Simulation summary

a-HfO2 with an OH site density of 6.7 sites/nm², H2O adsorbed on a full inhibitor layer of butylphosphonic acid (bound by BuPO3H2 + OH* → PC4H10O3* + H2O; 3.3 per nm²), 1.19 nm² cell; transition-state theory on rev-vdW-DF2//r2SCAN+rVV10 (remark: r2SCAN+rVV10 missed its lab check on layers' densities and losses; includes a rearrangement of the surface; one patch of a glass that a learned potential made); Arrhenius activation energy Ea,des for desorption of the intact molecule, T = 250 °C: 0.65 eV; base-10 logarithm of the rate constant for desorption of the intact molecule in s⁻¹ at 150 °C: 9.4; base-10 logarithm of the rate constant for desorption of the intact molecule in s⁻¹ at 250 °C: 10.9; base-10 logarithm of the rate constant for desorption of the intact molecule in s⁻¹ at 350 °C: 11.9; base-10 logarithm of the rate constant for desorption of the intact molecule in s⁻¹ at 450 °C: 12.6
a-Al2O3 with an OH site density of 7.2 sites/nm², Mo(CO)6 adsorbed on a full inhibitor layer of methanethiol (bound by MeSH + OH* → CH3S* + H2O; 4.5 per nm²), less one molecule per cell,, 1.11 nm² cell; transition-state theory on HSE06-D3(BJ)//r2SCAN+rVV10 (remark: not checked against measurements; one patch of a glass that a learned potential made; the slab has a lower form; with estimated vibrations); Arrhenius activation energy Ea,des for desorption of the intact molecule, T = 250 °C: 0.73 eV; base-10 logarithm of the rate constant for desorption of the intact molecule in s⁻¹ at 150 °C: 7.7; base-10 logarithm of the rate constant for desorption of the intact molecule in s⁻¹ at 250 °C: 9.4; base-10 logarithm of the rate constant for desorption of the intact molecule in s⁻¹ at 350 °C: 10.5
bare Ru(0001) slab, RuO4 adsorbed on a full inhibitor layer of acetic acid (bound by AcOH → C2H3O2* + ½ H2; 7.6 per nm²), 1.57 nm² cell; transition-state theory on optB88-vdW//r2SCAN+rVV10 (remark: not checked against measurements; each molecule is taken to wait as the bound ion; the adsorbed precursor is ionized, so this holds only at about one per cell; with estimated vibrations); Arrhenius activation energy Ea,des for desorption of the intact molecule, T = 250 °C: 1.06 eV; base-10 logarithm of the rate constant for desorption of the intact molecule in s⁻¹ at 150 °C: 2.8; base-10 logarithm of the rate constant for desorption of the intact molecule in s⁻¹ at 250 °C: 5.2; base-10 logarithm of the rate constant for desorption of the intact molecule in s⁻¹ at 350 °C: 6.8
hydroxylated ZrO2(-111) in the monoclinic phase, with 4.5 bridging OH/nm², bis(ethylcyclopentadienyl)ruthenium adsorbed, 1.33 nm² cell; transition-state theory on rev-vdW-DF2//r2SCAN+rVV10 (remark: not checked against measurements); Arrhenius activation energy Ea,des for desorption of the intact molecule, T = 250 °C: 0.76 eV; base-10 logarithm of the rate constant for desorption of the intact molecule in s⁻¹ at 150 °C: 8.7; base-10 logarithm of the rate constant for desorption of the intact molecule in s⁻¹ at 250 °C: 10.5; base-10 logarithm of the rate constant for desorption of the intact molecule in s⁻¹ at 350 °C: 11.6; base-10 logarithm of the rate constant for desorption of the intact molecule in s⁻¹ at 450 °C: 12.4
bare W(110), tris(dimethylamino)(methyl)silane adsorbed, 1.13 nm² cell; transition-state theory on optB88-vdW//r2SCAN+rVV10 (remark: not checked against measurements); Arrhenius activation energy Ea,des for desorption of the intact molecule, T = 250 °C: 1.47 eV; base-10 logarithm of the rate constant for desorption of the intact molecule in s⁻¹ at 150 °C: 4.3; base-10 logarithm of the rate constant for desorption of the intact molecule in s⁻¹ at 250 °C: 7.6; base-10 logarithm of the rate constant for desorption of the intact molecule in s⁻¹ at 350 °C: 9.9; base-10 logarithm of the rate constant for desorption of the intact molecule in s⁻¹ at 450 °C: 11.5
amorphous Si3N4 with 4.3 NH2 and 4.3 NH per nm², carrying the product of N-H* + Ru(EtCp)2 → N-Ru(EtCp)* + EtCpH, H2 adsorbed, 1.16 nm² cell; transition-state theory on ωB97M-V//r2SCAN+rVV10 (remark: not checked against measurements; one patch of a glass that a learned potential made; the precursor's own reaction is doubtful; the slab has a lower form); Arrhenius activation energy Ea,des for desorption of the intact molecule, T = 250 °C: 0.05 eV; base-10 logarithm of the rate constant for desorption of the intact molecule in s⁻¹ at 150 °C: 12.3; base-10 logarithm of the rate constant for desorption of the intact molecule in s⁻¹ at 250 °C: 12.4; base-10 logarithm of the rate constant for desorption of the intact molecule in s⁻¹ at 350 °C: 12.5; base-10 logarithm of the rate constant for desorption of the intact molecule in s⁻¹ at 450 °C: 12.5
a-Ta2O5 with an OH site density of 4.7 sites/nm², MoCl5 adsorbed on a full inhibitor layer of butanethiol (bound by BuSH + OH* → C4H9S* + H2O; 3.1 per nm²), 1.27 nm² cell; transition-state theory on optB88-vdW//r2SCAN+rVV10 (remark: not checked against measurements; one patch of a glass that a learned potential made; other bonds change too; the slab has a lower form; with estimated vibrations); Arrhenius activation energy Ea,des for desorption of the intact molecule, T = 400 °C: 1.34 eV; base-10 logarithm of the rate constant for desorption of the intact molecule in s⁻¹ at 250 °C: 3.9; base-10 logarithm of the rate constant for desorption of the intact molecule in s⁻¹ at 400 °C: 6.9; base-10 logarithm of the rate constant for desorption of the intact molecule in s⁻¹ at 550 °C: 8.7
Cu2O(100) model of the Cu native oxide, with 5.6 bridging OH sites per nm², dicarbonyl(cyclopentadienyl)(ethyl)ruthenium adsorbed, 1.43 nm² cell; transition-state theory on optB88-vdW//r2SCAN+rVV10 (remark: not checked against measurements); Arrhenius activation energy Ea,des for desorption of the intact molecule, T = 250 °C: 0.74 eV; base-10 logarithm of the rate constant for desorption of the intact molecule in s⁻¹ at 150 °C: 8.8; base-10 logarithm of the rate constant for desorption of the intact molecule in s⁻¹ at 250 °C: 10.5; base-10 logarithm of the rate constant for desorption of the intact molecule in s⁻¹ at 350 °C: 11.7; base-10 logarithm of the rate constant for desorption of the intact molecule in s⁻¹ at 450 °C: 12.5
clean TiN(100), bis(ethylcyclopentadienyl)ruthenium adsorbed on a full inhibitor layer of pyrrole (bound by pyrrole → C4H4N* + ½ H2; 3.9 per nm²), less one molecule per cell,, 1.78 nm² cell; transition-state theory on optB88-vdW//r2SCAN+rVV10 (remark: not checked against measurements; the adsorbed precursor has a lower state, perhaps behind a barrier; the inhibitors move aside, over an unknown barrier; with estimated vibrations); Arrhenius activation energy Ea,des for desorption of the intact molecule, T = 250 °C: 1.21 eV; base-10 logarithm of the rate constant for desorption of the intact molecule in s⁻¹ at 150 °C: 3.8; base-10 logarithm of the rate constant for desorption of the intact molecule in s⁻¹ at 250 °C: 6.6; base-10 logarithm of the rate constant for desorption of the intact molecule in s⁻¹ at 350 °C: 8.4
bare TiSi2 (C54) (001), (1,3-cyclohexadiene)(p-cymene)ruthenium adsorbed, 1.57 nm² cell; transition-state theory on rev-vdW-DF2//r2SCAN+rVV10 (remark: not checked against measurements; the adsorbed molecule has a nearly broken bond; the slab has a lower form); Arrhenius activation energy Ea,des for desorption of the intact molecule, T = 250 °C: 2.87 eV; base-10 logarithm of the rate constant for desorption of the intact molecule in s⁻¹ at 150 °C: -14.4; base-10 logarithm of the rate constant for desorption of the intact molecule in s⁻¹ at 250 °C: -7.9; base-10 logarithm of the rate constant for desorption of the intact molecule in s⁻¹ at 350 °C: -3.5; base-10 logarithm of the rate constant for desorption of the intact molecule in s⁻¹ at 450 °C: -0.3
amorphous TiO2 with 4.1 OH per nm², bis(ethylcyclopentadienyl)ruthenium adsorbed on a full inhibitor layer of pyridine (bound by pyridine + H* → C5H6N*; 1.4 per nm²), 1.46 nm² cell; transition-state theory on HSE06-D3(BJ)//r2SCAN+rVV10 (remark: not checked against measurements; one patch of a glass that a learned potential made; the reference layer relaxed to a lower form; with estimated vibrations); Arrhenius activation energy Ea,des for desorption of the intact molecule, T = 250 °C: 1.01 eV; base-10 logarithm of the rate constant for desorption of the intact molecule in s⁻¹ at 150 °C: 6.2; base-10 logarithm of the rate constant for desorption of the intact molecule in s⁻¹ at 250 °C: 8.5; base-10 logarithm of the rate constant for desorption of the intact molecule in s⁻¹ at 350 °C: 10.0
bare Cu(111) slab, FC6H4NH2 adsorbed, 0.88 nm² cell; transition-state theory on rev-vdW-DF2//r2SCAN+rVV10 (remark: this method missed its lab check on desorption); Arrhenius activation energy Ea,des for desorption of the intact molecule, T = 250 °C: 0.77 eV; base-10 logarithm of the rate constant for desorption of the intact molecule in s⁻¹ at 150 °C: 8.2; base-10 logarithm of the rate constant for desorption of the intact molecule in s⁻¹ at 250 °C: 10.0; base-10 logarithm of the rate constant for desorption of the intact molecule in s⁻¹ at 350 °C: 11.2; base-10 logarithm of the rate constant for desorption of the intact molecule in s⁻¹ at 450 °C: 12.0